Calculated properties

Task: estimate the DFT-PBEsol result for orthorhombic CdHgZnSe3 (C2221).
Answer: total-energy difference E − E(ordered Imm2) -0.131 meV per atom

Q: What does DFT (LDA) give for rhombohedral Sr3CdIrO6 (R-3c)?
A: The net magnetization is 0.07 μB/atom.

In experiments on Si0.5Ge0.5 (alloy, amorphous), the optical gap is 1.45 eV (film, hydrogenated a-Si,Ge:H, about 50 at.% Ge, glow discharge, Tauc plot).
Q: What does GW (G₀W₀@PBE) give for zinc-blende SiGe?
A: The computed bandgap energy is 1.03 eV.

Q: What does rSCAN give for trigonal GaAlNAs (P3m1) (-3% (0001) biaxial strain)?
A: The average DOS within approximately ±0.2 eV of the Fermi level is 0.131 states/eV per atom.